First-principles data

When the gas-phase dissociation ZnEt2(OH2) → ZnEt2 + H2O is calculated with r2SCAN-D4//ωB97X-D3(BJ) (remark: not checked against measurements), the dissociation energy at 0 K is 0.24 eV. When an ordered monolayer of the carboxylic acid C11H5F17O2 (R-COOH → RCOO* + ½ H2, R = 1H,1H,2H,2H-perfluorodecyl) on clean W(110) (2.83 molecules/nm², 1 per cell) is calculated with BEEF-vdW on rev-vdW-DF2 geometries (remark: not checked against measurements), the monolayer formation energy per molecule from the uncoated substrate and the vapor (negative values favorable) is -2.71 eV and the Φ_bare is 5.07 eV. We ran PBEsol ΔSCF on r2SCAN+rVV10 geometries on a C atom (in C5H2F6O2; bonded to 2 C and O) of reacted hexafluoroacetylacetone (enol) (turned into C6H5F6O2 (with CH3 from the slab, on Si)) on amorphous SiO2 with 4.1 Si-CH3 groups/nm² (surface coverage 0.69 nm⁻²) (remark: its lab check passed, but had no case like this; one small patch, and a learned potential made the glass; other products may be lower) and found that its C 1s XPS peak position on a binding-energy scale zeroed at the adsorbate-free surface's vacuum level and calibrated with one measured line is 291.96 eV. When substitutional silver on the zirconium site in m-ZrO2 (charge -1, atom: O with 3 Zr at 2.05 to 2.18 Å, 3.0 Å from the defect) is calculated with PBEsol ΔSCF on r2SCAN geometries (remark: such values missed their lab check), the O 1s binding energy shift with respect to the corresponding site in the pristine bulk is -0.88 eV and the O 1s XPS chemical shift vs. the mean of all oxygen sites in the defect-free crystal is -0.65 eV.